TiN(100) surface carrying 11.2 adsorbed chlorine atoms per nm², with no adsorbates beforehand, surface area of 0.71 nm² per cell by RPBE//r²SCAN+rVV10 (remark: a rebuilt layer, which a real surface needn't reach) -> surface work function 5.91 eV, work function change relative to the unmodified surface 3.28 eV
fully strained (unrelaxed in-plane) epitaxial W layer on Mo(100), 3 monolayers by r²SCAN+rVV10 (remark: the slab's magnetism may be an artefact) -> surface work function 4.21 eV, shortest bond from the contact layer to a substrate Mo atom 2.71 Å, Bader charge q per atom, first atomic layer 0.00 e, absolute value of the Hirshfeld-projected spin moment per atom, top layer 0.02 μ_B, E$_d$ − E$_F$ of the surface layer 0.21 eV
Ru-Al compound RuAl (Pm-3m), freestanding 1.12 nm (111) film, ordered array of 6.5 hydrogen adatoms per nm² on the upper face of 13 atomic layers ending in aluminum on both sides by RPBE on rescaled r²SCAN geometries (remark: this method missed its lab check on elements' work functions) -> (Φ$_{top}$ + Φ$_{bottom}$)/2 4.44 eV
SiH-covered Si-terminated HfSi(210) surface (cell axes b < c < a), in-plane cell area 1.07 nm² by rev-vdW-DF2 (remark: lies above a mixture of thinner and denser layers in rev-vdW-DF2) -> work function at a coverage of 5.6 per nm² 4.79 eV, Bader net charge per adsorbed species (mean) at 5.6/nm² -0.29 e
N-covered Cu(100) at a coverage of 3.9 N atoms/nm², starting from the clean surface, surface area of 1.01 nm² per cell by r²SCAN+rVV10 (remark: this method missed its lab check on level shifts) -> surface work function 4.78 eV, work function change relative to the unmodified surface 0.18 eV
MoSi2 (I4/mmm), free-standing 0.95 nm diameter [110] nanowire, 24 atoms per repeat, as Mo8Si16 by DFT-r2SCAN (remark: this method missed its lab check on elements' work functions; partly reconstructed from the ideal cut; magnetic here, unlike the bulk, perhaps spuriously) -> Φ 4.42 eV
an adlayer of CHC on N-terminated ε-TaN(10-11), 1.12 nm² cell by rev-vdW-DF2 (remark: at best metastable in rev-vdW-DF2) -> work function at a coverage of 8.9 per nm² 4.21 eV, Bader net charge per adsorbed species (mean) at 8.9/nm² -0.50 e, work function at a coverage of 10.7 per nm² 3.94 eV, Bader net charge per adsorbed species (mean) at 10.7/nm² -0.39 e
adsorbed layer of nitrogen atoms on the Si termination of C49-TiSi$_2$(021) (lattice constants a < c < b), in-plane cell area 1.36 nm² by rev-vdW-DF2 -> work function at a coverage of 5.9 per nm² 4.52 eV, Bader net charge per adsorbed species (mean) at 5.9/nm² -2.09 e
pseudomorphic Pt on Ta(100), 3 monolayers by r²SCAN+rVV10 -> surface work function 5.37 eV, shortest bond from the contact layer to a substrate Ta atom 2.66 Å, Bader charge q per atom, first atomic layer -0.92 e, absolute value of the Hirshfeld-projected spin moment per atom, top layer 0.00 μ_B, E$_d$ − E$_F$ of the surface layer -2.19 eV
CH$_3$C(ads) layer on ScSi(010) (Sc/Si-term., c < a < b), in-plane cell area 1.16 nm² by rev-vdW-DF2 -> work function at a coverage of 3.4 per nm² 2.94 eV, Bader net charge per adsorbed species (mean) at 3.4/nm² -1.66 e, work function at a coverage of 4.3 per nm² 2.96 eV, Bader net charge per adsorbed species (mean) at 4.3/nm² -1.71 e, work function at a coverage of 5.2 per nm² 3.04 eV, Bader net charge per adsorbed species (mean) at 5.2/nm² -1.68 e
bare W(110) surface, inhibitor layer of butyl(dimethylamino)dimethylsilane (bound by SiMe2(nBu)(NMe2) → SiC8H20N* + ½ H2), A = 1.48 nm², θ = 0.7 molecules nm⁻² by r²SCAN+rVV10 -> work function (WF) 3.78 eV
bare Ru(0001), full inhibitor layer of 1-hexene (bound by BuCHCH2 → C6H11* + ½ H2), 1.57 nm² cell, 4.4 molecules per nm² by r²SCAN+rVV10 (remark: the full layer's count is a toss-up) -> work function (WF) 3.59 eV